Simulation summary

Within HSEsol, Al2InGa5As7Sb in Pm (+0.5% uniaxial strain along [001]) (remark: doubtful: the result may owe much to the strain of another method's geometry) is found to have a theoretical band gap E_g of 0.28 eV.
orthorhombic SeOH₂ in Pca2₁, No. 29 (at p = 6 GPa) was studied in HSE06+D3, where its theoretical minimum vertical band gap equals 3.045 eV.
Sr4Si3O10 in I4/mmm was studied in HSE, where its density equals 5.452 g/cc, its mean nearest-neighbour distance equals 1.993 angstrom, its a-axis lattice constant equals 3.672 angstrom, its unit-cell parameter c equals 26.86 angstrom and its ⟨d⟩ from the Si site to its 6 NNs equals 1.828 angstrom.
monoclinic MnPt₂Se₆ in C2/m, No. 12 (AFM, alternating (110) planes) was studied in rev-vdW-DF2, where its maximum local spin moment equals 2.918 μ_B and its energy referenced to the solution from a ferromagnetic initial guess equals 9.76 meV per Mn atom.